DFT results

Q: What does HSE06 give for boron replacing carbon complexed with boron replacing silicon (B_C–B_Si) in zinc-blende carborundum (3C polytype, charge +1, spin 1/2, about Cs symmetry, nucleus: C with 4 Si at 1.88 to 1.91 Å, 2.96 Å from the atom with the most spin, mean of 2 alike) (remark: probably depends on the cell's size)?
A: The A_iso(¹³C) is 5.80 MHz, the ¹³C anisotropic hyperfine parameter b (A∥ = a + 2b) is 4.31 MHz, the Voronoi spin population of the atom is 0.037 electrons, the s-orbital spin population in the atom's PAW sphere is 0.002 electrons and the Np↑ − Np↓ in the atom's PAW sphere is 0.023 electrons.